DFT results

pristine p(2×2)-reconstructed Ge(100) with buckled dimers, Br atom (bonded to Ge of the surface; one of 2 alike) of reacted Br2 (split into 2 × Br (on Ge)), surface coverage 0.78 nm⁻² by r2SCAN ΔSCF on r2SCAN+rVV10 geometries (remark: not checked against measurements; other products may be lower) -> Br 3d5/2 binding energy shift relative to Br bonded to Br in gas-phase Br2 -4.09 eV, initial-state term of ΔE_B(Br 3d5/2) relative to Br bonded to Br in gaseous Br2 -1.59 eV, Br 3d5/2 final-state shift with respect to Br bound to Br in gas-phase Br2 -2.50 eV
α-cristobalite SiO2(101) surface with 4.9 single silanol groups per nm², Br atom (bonded to Ta; Br-Ta 2.40 Å) of intact adsorbed TaBr5, surface coverage 0.61 nm⁻² by PBEsol ΔSCF on r2SCAN+rVV10 geometries (remark: not checked against measurements) -> Br 3d5/2 CLS relative to gas-phase TaBr5 (Br bonded to Ta, averaged over 5 atoms) -0.73 eV